First-principles data

According to r²SCAN molecular dynamics, the recoil ejection of SiCl3 from the surface of initially clean Si(100)-p(2×2) (asymmetric dimers) with 8.5 Cl/nm² added (1.18 nm² cell, 0 K, initial velocity along the outward normal given to the whole SiCl$_{3}$ unit, which is anchored by 1 Si-Si bond and whose Si sits 1.35 Å below the top atom) (remark: not checked against measurements) has an estimated outward kinetic energy of the ejected SiCl$_{3}$ after a recoil of 3.564 eV of 0.09 eV, an estimated outward kinetic energy of the ejected SiCl$_{3}$ after a recoil of 3.76 eV of 0.09 eV and an estimated outward kinetic energy of the ejected SiCl$_{3}$ after a recoil of 3.967 eV of 0.23 eV.